DFT results

r²SCAN run on MgAgInSn in Cm finished: unscreened Drude ħω_p = 4.75 eV, minimum principal-axis bare plasma energy ħω_p,min = 3.22 eV, lowest plasmon energy ħω_pl = 11.38 eV, −ε_1/ε_2 at 633 nm = 0.18, total solar absorptance of an opaque surface = 32 %, T_vis of a 10 nm film = 13 %
r²SCAN run on Pd4Pt4Cu in I4/mmm finished: mean atoms-in-molecules (AIM) basin volume for Pd = 14.3 Å³, mean atoms-in-molecules (AIM) basin volume for Pt = 16.3 Å³, mean atoms-in-molecules (AIM) basin volume for Cu = 10.2 Å³